First-principles data

Zr(C2H5)CpCl2 adsorbed on Al-terminated D023-ZrAl3(110); rev-vdW-DF2 (remark: a bond is so stretched that an adsorbate may be little more than its pieces); intra-adsorbate Zr–Cl bond length: 2.62 angstrom